formula  symmetry  case  functional  remark  result  observed
Ni₂Pt  C2/m  -  GGA-PBEsol  -  mean atomic volume 12.1 Å³ per atom  -
(101̄1)-oriented hexagonal close-packed Ni surface  -  9.4 Å film  EAM (force field)  -  surface energy per unit area 1.76 J/m2  Ni (Fm-3m): mean surface energy = 1.73 J/m²
Cs₂PbTe₂  C2/c  In substitutional on Pb, 1 in 6  r²SCAN  -  total spin moment ms of the cell 1 Bohr magnetons; highest spin magnetic moment among all atomic sites 0.209 Bohr magnetons  -
STeW  -  neutral S-site vacancy in a sheet, 36-atom cell, from the pure elements  MS0  doubtful: it includes the strain energy of another functional's geometry  defect formation energy 2.96 eV  -
Ba₂O₄PbPd  I4/mmm  -  mBJ  -  optical reflectance for 589 nm light 35.95 %; refractive index at 589 nm 3.566; extinction coefficient at 589 nm 1.192; refractive index at 193 nm 1.866; extinction coefficient at 193 nm 0.719  -
GeSi4C  Imm2  neutral C-on-Si antisite (next to 1 C), 30-atom cell  GFN1-xTB (tight binding)  -  mean density of states in a window of roughly ±0.4 eV centred on EF 0.073 states/eV per atom  -
C₂O₆RbTl  R3̄  neutral native Tl interstitial, 30-atom cell  r²SCAN  doubtful  calculated maximum bandgap in the neighbourhood of the Fermi energy 1.259 eV  -
Bi₃Ca₂Zn₂  P1̄  neutral native Bi interstitial, 28-atom cell, from the pure elements  r2SCAN+rVV10  -  defect formation energy 1.85 eV  -
Ta5NbMo6  Immm  -  GGA-PBEsol  -  incompressibility 245 GPa  -
Heusler NiRh₂Sn  -  -  PBEsol+DMFT  -  largest long-lived d-shell local moment in the paramagnetic state 0.742 Bohr magnetons; max. d-shell μ_inst 1.152 Bohr magnetons  -
(110)-oriented Fe₃Pd₂Pt surface  Pmmm  8.7 Å film  GGA-PBEsol  -  calculated band gap 0.00 eV  -
(110)-oriented AlCu₈ surface  I4/mmm  10.8 Å film  WC  doubtful: it includes the strain energy of another functional's geometry  surface energy per unit area 1.76 J/m2  -
Co₆MoNi₃Ti₂  R3m  neutral antisite Ni on the Co sublattice (next to 6 Co, 1 Mo, 2 Ni and 3 Ti), 36-atom cell  GGA-PBEsol  -  mean density of states in a window of roughly ±0.4 eV centred on EF 0.948 states/eV per atom; spin polarization P close to the Fermi level -4.11 %; highest spin magnetic moment among all atomic sites 0.134 Bohr magnetons  -
(010)-oriented HgSSe₃Zn₃ surface  Cm  8.0 Å film  GGA-PBEsol  -  electron affinity 4.20 eV  -
FeLiO₆Sn₂  C2/c  -  PET-OMat-S (machine-learned potential)  not the ground state; without LO-TO splitting  highest-frequency Γ mode without LO–TO splitting 636 1/cm  -
IrRh3  Pm-3m  Au substituting for Rh, 1 in 24  HISS  -  mean density of states in a window of roughly ±0.4 eV centred on EF 0.748 states/eV per atom  -
Cu₂GaTi₃  P4/mmm  -  r²SCAN  -  unit-cell edge length a 2.810 angstrom; unit-cell parameter c 11.05 angstrom; density 6.483 g cm⁻³; mean nearest-neighbour (NN) spacing 2.693 angstrom; minimum distance between any two atoms 2.669 angstrom  -
Br₃ClCs₄I₄Sn₂  C2/m  -  HSE06  -  enthalpy of formation -1.44 eV per atom  -
Al₆As₆GaIn₃Sb₄  C2  -  HSE06  -  mean atomic volume 27.0 Å³ per atom  -
AuBi₂Pt  R3̄m  -  GGA-PBEsol  -  mean atomic volume 23.9 Å³ per atom  -
Ta4Co3IrGe4  R3m  -  optPBE-vdW  doubtful: it includes the strain energy of another functional's geometry  enthalpy of formation -0.14 eV per atom  -
VWGeSi3  P4mm  (110) surface, 9.0 Å film  HSE06  -  calculated band gap 0.00 eV  -
Ba₄BiLi₄Sb₃  I4mm  -  r²SCAN  -  mean atomic volume 31.6 Å³ per atom  -
ordered Ta₀.₈Nb₀.₂C  -  (001) thin film, about 9 Å thick, with V for the outermost Ta  GGA-PBEsol  -  mean nearest-neighbour (NN) spacing 2.055 angstrom; vertical height h between the lowest and highest atoms 6.545 angstrom; distance from a substituent to the closest unsubstituted atom of the slab 1.941 angstrom  -